Calculated properties

| crystal | space group | case | theory | remark | result |
|---|---|---|---|---|---|
| baddeleyite-type hafnium oxide | - | P_O center, charge +1, on the O site with 3 Hf at 2.04 to 2.14 Å, atom: O with 1 P at 1.78 Å and 3 Hf at 2.11 to 2.23 Å, 1.8 Å from the defect | r2SCAN meta-GGA | - | ground-state partial charge on oxygen from Bader analysis -1.37 e; Δq_Bader(O) relative to the pristine bulk -0.08 e |
| InGaZnO4 | P2/m | Hf on In's site next to interstitial O, Ga and Zn ordered in rows, charge -1, on the O site with 1 Zn at 1.98 Å and 3 In at 2.15 to 2.17 Å and the In site with 6 O at 2.15 to 2.21 Å, atom: O with 1 Hf at 2.04 Å, 2 Zn at 2.04 to 2.58 Å, 1 In at 2.06 Å and 4 O at 2.40 to 2.55 Å, part of the defect | r2SCAN meta-GGA | - | ground-state partial charge on oxygen from Bader analysis -1.26 e |
| α-cristobalite SiO₂(101) surface with 4.9 single silanol groups per nm² | - | surface O atom (bonded to H and Si, and to Ti of the adsorbate; donating an H bond to O; level with the adsorbate-free surface's top heavy atom) beside intact adsorbed TiBr4, coverage 0.61 per nm² | r²SCAN on r²SCAN+rVV10 geometries | - | Bader effective charge of oxygen in the ground state -1.49 e; final-state partial charge on O from Bader analysis, including the charge of the core hole -0.93 e |
| pristine Ir(111) | - | O atom (bonded to C) of intact adsorbed CO, coverage 0.98 per nm² | r²SCAN on r²SCAN+rVV10 geometries | - | Bader effective charge of oxygen in the ground state -1.12 e; final-state partial charge on O from Bader analysis, including the charge of the core hole -0.70 e; ΔN_Bader of the adsorbate (core-hole state minus ground state, overestimates charge transfer) 0.87 |
| amorphous Al2O3 with 7.2 OH per nm² | - | surface O atom (bonded to 3 Al; accepting an H bond from O; 2.9 Å below the adsorbate-free surface's top heavy atom) beside intact adsorbed TiI4, coverage 0.90 per nm² | r²SCAN on r²SCAN+rVV10 geometries | one small patch, and a learned potential made the glass; the surface is metastable, as it has a lower form; partly dissociated, with a bond stretched by over 18%; a bond of the surface opens | Bader effective charge of oxygen in the ground state -1.64 e; final-state partial charge on O from Bader analysis, including the charge of the core hole -0.94 e |
| bare monoclinic ZrO2(-111) | - | surface O atom (bonded to 2 Zr, and to Hf of the adsorbate; 0.1 Å above the adsorbate-free surface's top heavy atom) beside intact adsorbed HfCl4, coverage 0.75 per nm² | r²SCAN on r²SCAN+rVV10 geometries | partly dissociated, with a bond stretched by over 18% | Bader effective charge of oxygen in the ground state -1.28 e; final-state partial charge on O from Bader analysis, including the charge of the core hole -0.79 e |
| (2×1)-reconstructed Si(100) surface with each dimer atom capped by one H | - | O atom (bonded to 2 Si of the surface) of reacted MoO2Cl2 (split into Cl2HMoO (with H from the slab, on Si) and O (on Si)), coverage 0.85 per nm² | r²SCAN on r²SCAN+rVV10 geometries | other products may be lower | Bader effective charge of oxygen in the ground state -1.64 e; final-state partial charge on O from Bader analysis, including the charge of the core hole -0.96 e; ΔN_Bader of the adsorbate (core-hole state minus ground state, overestimates charge transfer) 0.10 |
| pristine Rh(111) | - | O atom (bonded to 3 Rh of the surface) of the adsorbed product of the step OH* → O* + H* (earlier: OH is adsorbed alone), coverage 1.01 per nm² | r²SCAN on r²SCAN+rVV10 geometries | the product may have lower forms | Bader effective charge of oxygen in the ground state -0.75 e; final-state partial charge on O from Bader analysis, including the charge of the core hole -0.61 e; ΔN_Bader of the adsorbate (core-hole state minus ground state, overestimates charge transfer) 0.87 |
| β-gallium oxide | #12 | N_O–V_O center, charge -1, on the O site with 3 Ga at 1.84 to 1.94 Å and the O site with 4 Ga at 1.87 to 2.07 Å | r2SCAN meta-GGA | - | Bader charge of one O atom 3.9 Å from the defect center -1.31 e; Bader charge of one O atom 4.3 Å from the defect center -1.30 e; Bader charge of one O atom 4.4 Å from the defect center -1.30 e |
| HfZrO4 | Pc | Al on Hf's site next to Al on Hf's site, polar orthorhombic phase, Hf and Zr in alternate (001) planes, charge -2 | r2SCAN meta-GGA | - | mean Bader charge on 2 O atoms at 2.8 Å from the defect centre -1.43 e; Bader charge of one O atom 2.9 Å from the defect center -1.42 e; Bader charge of one O atom 3.2 Å from the defect center -1.42 e; Bader charge of one Zr atom 3.4 Å from the defect center 2.66 e; Bader charge of one O atom 3.5 Å from the defect center -1.31 e; average Bader charge of 2 O atoms 3.7 Å from the defect center (lower-valued of 2 types at that distance) -1.41 e |
| wurtzite zinc oxide | #186 | Znᵢ center, charge +2, atom: O with 5 Zn at 2.03 to 2.14 Å, 2.0 Å from the defect | r2SCAN meta-GGA | - | ground-state partial charge on oxygen from Bader analysis -1.28 e; Δq_Bader(O) relative to the pristine bulk -0.01 e |
| cubic Y2O3 | Ia-3 | Si on Y's site next to interstitial O, charge +1, on the Y site with 6 O at 2.25 to 2.33 Å | r2SCAN meta-GGA | - | Bader charge of one O atom 4.0 Å from the defect center -1.46 e; Bader charge of one Y atom 4.6 Å from the defect center 2.20 e |
| A-type lanthanum oxide | - | N_O center, charge -1, on the O site with 4 La at 2.37 to 2.45 Å, atom: O with 6 La at 2.65 to 2.81 Å and 1 N at 3.24 Å, 3.2 Å from the defect | r2SCAN meta-GGA | - | ground-state partial charge on oxygen from Bader analysis -1.44 e; Δq_Bader(O) relative to the pristine bulk 0.00 e |
| metal-insulator-metal stack of monoclinic (010) HfO₂ with (001) TiN electrodes | - | O atom (bonded to 2 Hf at 1.99 to 2.01 Å and 1 Ti at 2.36 Å; 2.0 Å from the defect's centre; 2.3 Å into the monoclinic HfO2(010) from the electrode's outer plane) at an O vacancy (4.2 Å into the monoclinic HfO2(010) from the electrode's outer plane) in a stack | r2SCAN meta-GGA | one small model of the interface; the stack has a lower, rebuilt form; atoms move off their sites | Bader atomic charge QB(O) in the electronic ground state -1.32 e; number of electrons gained by the core-ionized atom in bands within ~1 eV of EF 0.00 |